- densified form of amorphous SiO2, one Ar atom, at the transition state in the bottleneck of one simulation cell, within a ring of 8 Si and 8 O, centered 1.71 Å from the nearest atom of the unperturbed glass, shortest contact Ar···O 2.52 Å: r2SCAN+rVV10 (remark: the glass is a bond-switching model) ω_harm of the guest (highest mode, fixed host) 300 cm-1, harmonic vibrational frequency of the guest's 2nd highest mode with the glass atoms frozen 190 cm-1